{"compound": "hexagonal tantalum digermanide", "space_group": "P6222, no. 180", "method": "DFT (PBE)", "formation energy [eV per atom]": -0.22}
{"compound": "orthorhombic SnRb2As2", "space_group": "Ibam, no. 72", "method": "r2SCAN meta-GGA", "formation energy [eV per atom]": -0.55}